Calculated properties

EuFrSb (P4/nmm, no. 129)
functional: r²SCAN+rVV10
average volume per atom: 46.0 Å³ per atom

Cr2MoGe (P42/mmc, no. 131)
functional: r²SCAN
average volume per atom: 13.9 Å³ per atom